r2SCAN gives monoclinic BiAuPtBaSb (010) (P21/m) (film thickness 9.6 Å) an average DOS within approximately ±0.2 eV of the Fermi level of 0.385 states/eV per atom.
r2SCAN predicts that monoclinic BiIn4 (C2/m) has an average DOS within approximately ±0.2 eV of the Fermi level of 0.409 states/eV per atom.
rev-vdW-DF2 predicts that a slab cut parallel to the (110) plane of Ru3NbTi2 (slab thickness ca. 9 Å, Miller indices {110} in the underlying cubic lattice, Ir substitution at the outermost Ru positions) has an average DOS within approximately ±0.2 eV of the Fermi level of 0.517 states/eV per atom.
r2SCAN gives orthorhombic Ni2Pt (001) (Cmcm) (film thickness 9.2 Å) an average DOS within approximately ±0.2 eV of the Fermi level of 1.109 states/eV per atom, a spin polarisation of the electronic states near the Fermi level of -71.12 % and a largest single-site spin moment (m_max) of 1.013 μB.
r2SCAN-L gives cubic BiInAg (F-43m) (remark: doubtful) an average DOS within approximately ±0.2 eV of the Fermi level of 0.614 states/eV per atom and a Fermi velocity averaged over the Fermi surface of 7.982 10⁵ m/s.
r2SCAN gives tetragonal AgBa5 (110) (P4/mmm) (film thickness 8.8 Å) an average DOS within approximately ±0.2 eV of the Fermi level of 1.429 states/eV per atom.
r2SCAN predicts that tetragonal Cu2AgMg (100) (I4/mmm) (film thickness 9.6 Å) has an average DOS within approximately ±0.2 eV of the Fermi level of 0.413 states/eV per atom.
r2SCAN+SOC predicts that orthorhombic AuPtCa2 (010) (Amm2) (film thickness 7.8 Å) has an average DOS within approximately ±0.2 eV of the Fermi level of 0.382 states/eV per atom.
HSE06 gives the (010) surface of AgCu5 (Cmmm) (10.9 Å film) (remark: doubtful) an average DOS within approximately ±0.2 eV of the Fermi level of 0.195 states/eV per atom.
r2SCAN+SOC gives tetragonal AgY2Mg (110) (P4/mmm) (film thickness 10.4 Å) an average DOS within approximately ±0.2 eV of the Fermi level of 0.989 states/eV per atom.
r2SCAN gives trigonal Ga6Hf10C (11-20) (P-31m) (film thickness 7.9 Å) an average DOS within approximately ±0.2 eV of the Fermi level of 0.810 states/eV per atom.
HSE06 gives tetragonal Pt2Co3Fe5 (110) (P4/mmm) (film thickness 7.7 Å) an average DOS within approximately ±0.2 eV of the Fermi level of 0.167 states/eV per atom and a largest single-site spin moment (m_max) of 3.556 μB.
WC gives tetragonal PtRu (P4/nmm) an average DOS within approximately ±0.2 eV of the Fermi level of 0.884 states/eV per atom and a Fermi velocity averaged over the Fermi surface of 5.165 10⁵ m/s.
r2SCAN gives rhombohedral Sn4AuPd2 (10-11) (R-3m) (film thickness 11.2 Å) an average DOS within approximately ±0.2 eV of the Fermi level of 0.304 states/eV per atom.
BLYP gives cubic Ni6Pd2N (111) (Fm-3m) (film thickness 4.2 Å) (remark: doubtful) an average DOS within approximately ±0.2 eV of the Fermi level of 1.508 states/eV per atom.
r2SCAN+SOC gives tetragonal AlGa3Ca (100) (I4mm) (film thickness 8.6 Å) (remark: doubtful) an average DOS within approximately ±0.2 eV of the Fermi level of 0.373 states/eV per atom.